Calculated properties

Compound, Space group, Case, Theory, Remark, Maximum zone-center phonon frequency (no LO-TO splitting) [cm⁻¹]
PtSi4C4Sn, "P3m1, No. 156", -, PBEsol, without LO-TO splitting, 892
BeCN2, "I-4m2, No. 119", +2% [001] uniaxial strain, r²SCAN, without LO-TO splitting, 2160